Computed values

Nb [Im-3m, no. 229], freestanding 0.7 nm (110) film, 3 atomic layers, with 6.4 H atoms/nm² adsorbed in an ordered layer on the top face, 300 K, current along [1-1-1], by projection on atomic spheres
functional: r²SCAN
relative contribution of adsorbed hydrogen to the ballistic conductance: 0.2 %
ballistic conductance projected onto layer 1 from the top, normalized to the total: 36.7 %
ballistic conductance projected onto layer 2 from the top, normalized to the total: 22.7 %
ballistic conductance projected onto layer 3 from the top, normalized to the total: 40.4 %

AuAl2 [Fm-3m], free-standing 2.9 nm thick (100) film, 19 atomic layers, both faces Al-terminated, 300 K, current along [011], by projection on atomic spheres
functional: r²SCAN
proportion of the total ballistic conductance G_bal in atomic plane 1 from the top (a plane of aluminum): 6.5 %
proportion of the total ballistic conductance G_bal in atomic plane 2 from the top (a plane of gold): 6.4 %
proportion of the total ballistic conductance G_bal in atomic plane 3 from the top (a plane of aluminum): 3.7 %
proportion of the total ballistic conductance G_bal in atomic plane 4 from the top (a plane of gold): 6.0 %
proportion of the total ballistic conductance G_bal in atomic plane 5 from the top (a plane of aluminum): 3.7 %
proportion of the total ballistic conductance G_bal in atomic plane 6 from the top (a plane of gold): 6.3 %